| Crystal | Space group | System | Theory | Result |
|---|---|---|---|---|
| Ag2BeSiTe4 | I-4, #82 | - | HSE06 | mean atomic volume 28 A^3/atom |
| ScAsS3 | Pnma, #62 | temperature: 300 | r2SCAN+rVV10 | largest eigenvalue of κ_lat (r2SCAN, phonon BTE, T = 300 K) 9.01 W m⁻¹ K⁻¹; lattice contribution to the thermal conductivity at 300 K (directional average, single isotope per element, r2SCAN + BTE) 4.75 W m⁻¹ K⁻¹; 4ph scattering rate Γ_4ph normalised by the total rate for heat-carrying modes at 300 K (BTE with r2SCAN force constants) 4.7 %; cutoff MFP giving half of the total lattice thermal conductivity at 300 K by the BTE with the r2SCAN meta-GGA 44.3 nm; lattice thermal conductivity along the a axis at 300 K from the Boltzmann transport equation with r2SCAN 3.24 W m⁻¹ K⁻¹; lattice thermal conductivity along the b axis at 300 K (BTE, r2SCAN) 9.01 W m⁻¹ K⁻¹ |